Calculated properties

In2GaAs2Sb [P1], Sn_Ga defect (next to 3 As and 1 Sb), 1/6 substitution by PET-MAD-S 1.6 (machine-learned potential) => substitution energy E_sub 0.51 eV